Calculated properties

1. (111) L12 Co3Pd surface, film 6.2 angstroms in thickness: DFT (PBEsol) work function 5.16 eV
2. Ta5Sn, film with its surfaces parallel to the (010) planes, t_film ≈ 14 Å, surface ∥ parent {110}_cubic: hybrid DFT (HSE06) work function 5.11 eV
3. (100) VCu2 surface in I4/mmm, tetragonal, film 8.8 angstroms in thickness: AM05 (remark: doubtful) work function 3.88 eV
4. (001) Pt5P2 surface in C2/c, monoclinic, film 3.7 angstroms in thickness: r2SCAN+SOC work function 5.00 eV
5. (110) Pd2In surface in C2/m, monoclinic, film 7.4 angstroms in thickness: DFT (r2SCAN) work function 4.35 eV
6. Fe3Pt2Pd, film with its surfaces parallel to the (101) planes, thickness ≈ 10 Å, indexed as {301} in the underlying tetragonal cell, Co substituted for the outermost Pt: DFT (PBEsol) work function 4.46 eV
7. (010) NbPtAu surface in Cmcm, orthorhombic, film 14.9 angstroms in thickness: mBEEF work function 5.41 eV
8. Zr2N in I41/amd, (001) surface, 11.9 Å film: r2SCAN+SOC work function 3.23 eV
9. (10-10) ScPd2Ga surface in P63/mmc, hexagonal, film 7.4 angstroms in thickness: hybrid DFT (HSE06) work function 3.91 eV
10. (11-20) Nb2CN surface in P3m1, trigonal, film 6.2 angstroms in thickness: DFT (r2SCAN) work function 3.73 eV
11. (110) BSi2P surface in I-42d, tetragonal, film 5.3 angstroms in thickness: vdW-DF3-opt2 work function 4.93 eV
12. (10-10) IrCo2NiGa4 surface in R-3m, rhombohedral, film 3.6 angstroms in thickness: DFT (PBEsol) work function 4.36 eV
13. Fe3GeTe2 in P63/mmc, hexagonal, nanosheet, 2 ML: rVV10 work function 4.40 eV
14. (10-11) Ru2Pt3 surface in R-3m, rhombohedral, film 4.7 angstroms in thickness: v2-sregTM work function 5.23 eV
15. (100) Ir2Pt surface in I4/mmm, tetragonal, film 9.6 angstroms in thickness: DFT (PBEsol) work function 5.10 eV
16. (001) LaZnGa3 surface in P21/m, monoclinic, film 11.4 angstroms in thickness: DFT (r2SCAN) work function 4.45 eV
17. HfTiVSe6 in Cm, monoclinic, nanosheet, 2 ML: HISS (remark: doubtful: this k-mesh is coarse for a metal) work function 6.47 eV
18. (110) ScIrCoGa surface in F-43m, cubic, film 12.9 angstroms in thickness: BEEF-vdW work function 4.37 eV
19. (010) Ta5Rh surface in Cmmm, orthorhombic, film 20.3 angstroms in thickness: DFT (PBEsol) work function 4.80 eV
20. VB2, film with its surfaces parallel to the (10-11) planes, ~8 Å thick, outermost V replaced by Ti: DFT (PBEsol) work function 4.46 eV
21. (001) tetragonal YC2 surface in I4/mmm, tetragonal, film 12.3 angstroms in thickness: DFT (r2SCAN) work function 4.21 eV
22. HfAgZn, film with its surfaces parallel to the (11-20) planes, ~9 Å thick, outermost Ag replaced by In: HISS (remark: doubtful) work function 4.47 eV
23. Au2Pd3Sn2 in C2/m, (001) surface, 13.1 Å film: r2SCAN+SOC work function 4.63 eV
24. Pd8AgZn2, film with its surfaces parallel to the (010) planes, about 10 Å thick, orientation given in the ordered crystal's axes, with platinum in place of the outermost palladium: hybrid DFT (HSE06) work function 5.25 eV